DFT results

formula & space group & theory & remark & result \\
\hline
SrPb(CO$_{3}$)$_{2}$ & #160 & at 0 K, r2SCAN & - & largest component of the clamped Pockels tensor 6.97 pm/V; highest clamped EO figure of merit n³r 48.3 pm/V; best-direction ratio of clamped n³r to the dielectric constant along the field 2.77 pm/V \\
CsAlSbBr$_{7}$ & #8 & at 0 K, r2SCAN & - & largest component of the clamped Pockels tensor 7.00 pm/V; highest clamped EO figure of merit n³r 34.7 pm/V; max. n³r^S/ε (ε parallel to the field) 5.67 pm/V \\
RbMoO$_{2}$N & #8 & at 0 K, r2SCAN & - & largest component of the clamped Pockels tensor 124.74 pm/V; clamped (n³r)_max 1416.7 pm/V; max. n³r^S/ε (ε parallel to the field) 37.24 pm/V \\
KCd(NO$_{2}$)$_{3}$ & #146 & at 0 K, r2SCAN & - & largest component of the clamped Pockels tensor 3.37 pm/V; best-direction ratio of clamped n³r to the dielectric constant along the field 2.08 pm/V; highest clamped EO figure of merit n³r 15.1 pm/V \\
CsOH & #62 & at 0 K, the Pockels tensor & - & largest component of the clamped Pockels tensor 0.00 pm/V; best-direction ratio of clamped n³r to the dielectric constant along the field 0.00 pm/V; highest clamped EO figure of merit n³r 0.00 pm/V \\
K$_{3}$SbSe$_{3}$S & #161 & at 0 K, r2SCAN & - & largest component of the clamped Pockels tensor 6.29 pm/V; highest clamped EO figure of merit n³r 52.2 pm/V; max. n³r^S/ε (ε parallel to the field) 7.08 pm/V \\
Ag2HgI4 & I-42m & at 0 K, r2SCAN+rVV10 & - & largest component of the clamped Pockels tensor 11.53 pm/V; highest clamped EO figure of merit n³r 136.1 pm/V; best-direction ratio of clamped n³r to the dielectric constant along the field 16.81 pm/V \\
ordered LiGa$_{0.5}$Al$_{0.5}$Te$_{2}$ & #82 & at 0 K, r2SCAN & - & largest component of the clamped Pockels tensor 4.29 pm/V; highest clamped EO figure of merit n³r 64.3 pm/V; best-direction ratio of clamped n³r to the dielectric constant along the field 7.70 pm/V \\
chalcopyrite LiInTe$_{2}$ & - & at 0 K, r2SCAN+rVV10 & - & largest component of the clamped Pockels tensor 6.13 pm/V; highest clamped EO figure of merit n³r 99.1 pm/V; best-direction ratio of clamped n³r to the dielectric constant along the field 10.80 pm/V \\
RbBaIrH6 & R-3m & at 0 K, the Pockels tensor & - & largest component of the clamped Pockels tensor 0.00 pm/V; best-direction ratio of clamped n³r to the dielectric constant along the field 0.00 pm/V; highest clamped EO figure of merit n³r 0.00 pm/V \\
stibiocolumbite (NbSbO$_{4}$) & - & at 0 K, PBEsol & - & largest component of the clamped Pockels tensor 12.81 pm/V; highest clamped EO figure of merit n³r 206.3 pm/V; max. n³r^S/ε (ε parallel to the field) 2.37 pm/V \\
Li2ZnGeSe4 & Pc & at 0 K, r2SCAN+rVV10 & - & largest component of the clamped Pockels tensor 3.23 pm/V; clamped (n³r)_max 41.5 pm/V; max. n³r^S/ε (ε parallel to the field) 5.16 pm/V \\
SrPbAlNbO6 & F-43m & at 0 K, r2SCAN & - & largest component of the clamped Pockels tensor 27.16 pm/V; clamped (n³r)_max 321.0 pm/V; max. n³r^S/ε (ε parallel to the field) 3.70 pm/V \\
Rb2TlPb3F9 & P3c1 & at 0 K, r2SCAN & - & largest component of the clamped Pockels tensor 7.60 pm/V; clamped (n³r)_max 37.1 pm/V; max. n³r^S/ε (ε parallel to the field) 2.74 pm/V \\
RbBaLaTi$_{3}$O$_{9}$ & #8 & at 0 K, PBEsol & - & largest component of the clamped Pockels tensor 54.68 pm/V; highest clamped EO figure of merit n³r 820.6 pm/V; max. n³r^S/ε (ε parallel to the field) 7.50 pm/V \\
LiPbF$_{3}$ & #161 & at 0 K, r2SCAN & - & largest component of the clamped Pockels tensor 15.58 pm/V; clamped (n³r)_max 89.4 pm/V; max. n³r^S/ε (ε parallel to the field) 2.90 pm/V \\
TlSbP$_{2}$S$_{6}$ & #4 & at 0 K, r2SCAN+rVV10 & - & largest component of the clamped Pockels tensor 10.45 pm/V; clamped (n³r)_max 165.1 pm/V; max. n³r^S/ε (ε parallel to the field) 12.62 pm/V \\
NaScRuH$_{6}$ & #216 & at 0 K, r2SCAN & - & largest component of the clamped Pockels tensor 15.33 pm/V; highest clamped EO figure of merit n³r 218.4 pm/V; best-direction ratio of clamped n³r to the dielectric constant along the field 12.15 pm/V \\
Ba$_{2}$TiSi$_{2}$O$_{8}$ & #100 & at 0 K, r2SCAN & - & largest component of the clamped Pockels tensor 4.83 pm/V; max. n³r^S/ε (ε parallel to the field) 2.08 pm/V; clamped (n³r)_max 27.0 pm/V \\
CsWO$_{3}$F & #8 & at 0 K, r2SCAN & - & largest component of the clamped Pockels tensor 38.32 pm/V; clamped (n³r)_max 297.3 pm/V; max. n³r^S/ε (ε parallel to the field) 16.70 pm/V \\
Be(OH)$_{2}$ & #19 & at 0 K, r2SCAN & - & largest component of the clamped Pockels tensor 0.66 pm/V; max. n³r^S/ε (ε parallel to the field) 0.53 pm/V; clamped (n³r)_max 2.5 pm/V \\
AlVO$_{4}$ & #82 & at 0 K, r2SCAN & - & largest component of the clamped Pockels tensor 2.76 pm/V; highest clamped EO figure of merit n³r 10.8 pm/V; best-direction ratio of clamped n³r to the dielectric constant along the field 2.41 pm/V \\
AgAu3O6 & Pc & at 0 K, r2SCAN+rVV10 & - & largest component of the clamped Pockels tensor 4.63 pm/V; highest clamped EO figure of merit n³r 85.8 pm/V; best-direction ratio of clamped n³r to the dielectric constant along the field 11.43 pm/V \\
tetragonal K2BaSnSe4 & I-42m & at 0 K, r2SCAN & - & largest component of the clamped Pockels tensor 3.40 pm/V; highest clamped EO figure of merit n³r 35.5 pm/V; max. n³r^S/ε (ε parallel to the field) 3.40 pm/V \\
ordered Mg$_{0.5}$Zn$_{0.5}$Te & #115 & at 0 K, r2SCAN+rVV10 & - & largest component of the clamped Pockels tensor 2.91 pm/V; clamped (n³r)_max 45.6 pm/V; max. n³r^S/ε (ε parallel to the field) 5.22 pm/V \\
Ca$_{3}$PbTi$_{4}$O$_{12}$ & #6 & at 0 K, r2SCAN+rVV10 & - & largest component of the clamped Pockels tensor 51.52 pm/V; clamped (n³r)_max 730.0 pm/V; max. n³r^S/ε (ε parallel to the field) 7.03 pm/V \\
Ca(IO$_{3}$)$_{2}$ & #4 & at 0 K, r2SCAN & relaxed again to a b axis 12% shorter than its try's & largest component of the clamped Pockels tensor 7.77 pm/V; highest clamped EO figure of merit n³r 43.2 pm/V; max. n³r^S/ε (ε parallel to the field) 6.92 pm/V \\
W3O6(BO3)2 & P1 & at 0 K, r2SCAN & - & largest component of the clamped Pockels tensor 85.61 pm/V; clamped (n³r)_max 852.0 pm/V; max. n³r^S/ε (ε parallel to the field) 21.53 pm/V \\
Na$_{2}$BaSiO$_{4}$ & #121 & at 0 K, r2SCAN & - & largest component of the clamped Pockels tensor 1.50 pm/V; clamped (n³r)_max 7.1 pm/V; max. n³r^S/ε (ε parallel to the field) 0.55 pm/V \\
AlHSe & #156 & at 0 K, LDA & - & largest component of the clamped Pockels tensor 1.86 pm/V; highest clamped EO figure of merit n³r 20.4 pm/V; max. n³r^S/ε (ε parallel to the field) 2.35 pm/V \\
BaP$_{2}$O$_{6}$ & #33 & at 0 K, r2SCAN & - & largest component of the clamped Pockels tensor 0.36 pm/V; clamped (n³r)_max 1.6 pm/V; max. n³r^S/ε (ε parallel to the field) 0.21 pm/V \\
NaSrBiF6 & P3 & at 0 K, r2SCAN & - & largest component of the clamped Pockels tensor 30.78 pm/V; clamped (n³r)_max 140.0 pm/V; max. n³r^S/ε (ε parallel to the field) 3.07 pm/V \\